First-principles data

Al2 Cu1 in No. 140, free-standing (110) slab, 0.99 nm thick,, 9-layer slab, Al-terminated on both sides, outermost Al–Al interlayer spacing 1.35 Å before relaxation, ordered O adlayer on the top surface at 4.9 atoms/nm² | RPBE on rescaled r2SCAN geometries (remark: this method missed its lab check on elements' work functions) | electron work function W, mean of the top and bottom sides 4.80 eV
atomic nitrogen adsorbed as a layer on Al-terminated NiAl(100), slab cell with a surface area of 1.0 nm² | rev-vdW-DF2 (remark: the surface itself rearranges) | work function of the adsorbate-covered surface at 12.1 per nm² 3.69 eV | layer-averaged Bader charge of the adsorbates at a surface density of 12.1 nm⁻² -2.21 e | work function of the adsorbate-covered surface at 13.1 per nm² 4.00 eV | layer-averaged Bader charge of the adsorbates at a surface density of 13.1 nm⁻² -2.19 e
V lattice-matched in-plane to an Mg(0001) substrate, 3 ML thick | r2SCAN+rVV10 | electronic work function (EWF) 3.49 eV | nearest-neighbour distance between first-layer atoms and substrate Mg atoms 2.98 angstrom | layer-resolved Hirshfeld spin moment per atom of the top layer, absolute value 2.33 Bohr magnetons | d-band center (εd) of the topmost layer relative to EF 0.88 eV
CHC/HfN(100), Hf/N-terminated surface, slab cell with a surface area of 1.03 nm² | rev-vdW-DF2 (remark: the program warned about an electronic state) | work function of the adsorbate-covered surface at 1.0 per nm² 3.30 eV | layer-averaged Bader charge of the adsorbates at a surface density of 1.0 nm⁻² -1.06 e | work function of the adsorbate-covered surface at 7.8 per nm² 3.67 eV | layer-averaged Bader charge of the adsorbates at a surface density of 7.8 nm⁻² -0.66 e
adlayer of Cp on Si-terminated C54-TiSi2(111), slab cell with a surface area of 1.82 nm² | rev-vdW-DF2 (remark: a forced packing, past saturation) | work function of the adsorbate-covered surface at 6.6 per nm² 4.02 eV | layer-averaged Bader charge of the adsorbates at a surface density of 6.6 nm⁻² -0.62 e
H adsorbed on clean Cu(110), coverage 11.2 nm⁻², 0.72 nm² slab cell | rev-vdW-DF2//r2SCAN+rVV10 (remark: r2SCAN+rVV10 missed its lab check on level shifts) | electronic work function 5.34 eV | Δφ vs. the unmodified surface 0.61 eV
Co in No. 225, free-standing (110) slab, 0.49 nm thick,, 4-atomic-layer-thick film | RPBE on rescaled PBEsol geometries (remark: this method missed its lab check on elements' work functions) | workfunction ϕ 4.18 eV
Zn (single atom) / free-standing pristine 1L 1H-NbS2, relaxed adsorbed position, 48 atoms per periodic cell of the sheet | rev-vdW-DF2 | work function Φ from the vacuum level on the atom's side 5.65 eV
AlCl adsorbed on Mo(110), slab cell with a surface area of 1.12 nm² | rev-vdW-DF2 | work function of the adsorbate-covered surface at 13.4 per nm² 5.02 eV | layer-averaged Bader charge of the adsorbates at a surface density of 13.4 nm⁻² 0.33 e
Mo1 Si2 in No. 139, free-standing [001] nanowire (d = 0.63 nm), 18 atoms per unit cell, composition Mo6Si12 | r2SCAN meta-GGA (remark: this method missed its lab check on elements' work functions) | workfunction ϕ 4.46 eV
an adlayer of SiH on Ru/Si-terminated CsCl-type RuSi(110), 0.97 nm² cell | rev-vdW-DF2 (remark: at best metastable in rev-vdW-DF2) | work function of the adsorbate-covered surface at 9.3 per nm² 4.50 eV | layer-averaged Bader charge of the adsorbates at a surface density of 9.3 nm⁻² 0.19 e
one W atom on free-standing graphene with a single C vacancy whose 3 rim atoms are replaced by N, where it lands, in a periodic sheet of 71 atoms | r2SCAN+rVV10 | work function Φ from the vacuum level on the atom's side 3.92 eV
Ru(0001) with an adsorbed PhEt layer, 1.59 nm² cell, PhEt: ethylbenzene | rev-vdW-DF2 | work function of the adsorbate-covered surface at 0.6 per nm² 4.48 eV | layer-averaged Bader charge of the adsorbates at a surface density of 0.6 nm⁻² -0.33 e | work function of the adsorbate-covered surface at 1.3 per nm² 3.92 eV | layer-averaged Bader charge of the adsorbates at a surface density of 1.3 nm⁻² -0.42 e | work function of the adsorbate-covered surface at 1.9 per nm² 3.49 eV | layer-averaged Bader charge of the adsorbates at a surface density of 1.9 nm⁻² -0.50 e
an adlayer of atomic F on Ni-terminated δ-Ni2Si(100) (axes b < a < c), 1.05 nm² cell | rev-vdW-DF2 | work function of the adsorbate-covered surface at 1.0 per nm² 5.14 eV | layer-averaged Bader charge of the adsorbates at a surface density of 1.0 nm⁻² -0.86 e | work function of the adsorbate-covered surface at 3.8 per nm² 5.76 eV | layer-averaged Bader charge of the adsorbates at a surface density of 3.8 nm⁻² -0.84 e
one Co atom on free-standing pristine graphene, at 2% biaxial tension, where it lands, in a periodic sheet of 72 atoms | r2SCAN+rVV10 | work function Φ from the vacuum level on the atom's side 4.13 eV
CN adsorbed on Ir(211), slab cell with a surface area of 1.09 nm² | rev-vdW-DF2 (remark: the surface itself rearranges) | work function of the adsorbate-covered surface at 14.6 per nm² 8.62 eV | layer-averaged Bader charge of the adsorbates at a surface density of 14.6 nm⁻² -0.38 e